Computed values

[MACE-MPA-0+D3(BJ) (machine-learned potential)] NaLiTaNbO6 (space group R3): Voigt–Reuss–Hill shear modulus = 66.49 GPa, E_VRH = 167.4 GPa, elastic stiffness c11 = 210.0 GPa, elastic stiffness c12 = 62.61 GPa, elastic stiffness c13 = 71.90 GPa, elastic stiffness c33 = 207.9 GPa